* zirconium lead nitride (Zr3PbN) in #63, (130) face: the study of adsorption in BEEF-vdW (on RPBE's structures) BEEF-vdW ensemble uncertainty in the H adsorption energy 0.09 eV
* filled skutterudite NdFe4P12(100) surface: the study of adsorption in BEEF-vdW (on RPBE's structures) BEEF-vdW ensemble uncertainty in the H adsorption energy 0.06 eV, BEEF-vdW ensemble spread in ΔE_ads(CO) 0.12 eV, standard deviation of E_ads(H) − E_ads(CO) over the BEEF-vdW ensemble 0.12 eV
* Ta4BTe8(110) surface in #55: the study of adsorption in BEEF-vdW (on RPBE's structures) BEEF-vdW ensemble uncertainty in the H adsorption energy 0.05 eV, BEEF-vdW ensemble uncertainty in the S adsorption energy 0.13 eV, BEEF-vdW error estimate for the adsorption energy of hydrogen relative to that of sulfur 0.13 eV
* TiNbBe4 intermetallic in #216, (111) face: the study of adsorption in BEEF-vdW (on RPBE's structures) BEEF-vdW ensemble uncertainty in the H adsorption energy 0.21 eV, BEEF-vdW ensemble spread in ΔE_ads(OH) 0.39 eV, standard deviation of E_ads(H) − E_ads(OH) over the BEEF-vdW ensemble 0.25 eV